Compound & Space group & System & Theory & Remark & Defect formation enthalpy ΔH$_f$ [eV] \\
\hline
CuPt-type Ga$_2$AsSb & - & V$_\text{As}^{0}$, pure-element reservoirs, 28-atom supercell & r2SCAN meta-GGA & doubtful: it includes the strain energy of another functional's geometry & 3.03 \\
Ge3Si & P-1 & neutral Si vacancy (next to 4 Ge), 32-atom cell, Ge-rich & MACE-MPA-0 (machine-learned potential) & - & 1.84 \\